With PBEsol, we obtain for a two-dimensional structure of MnCdCl4 (lattice parameters set to MgCdCl4 values) a CBM depth below vacuum of 4.4 eV.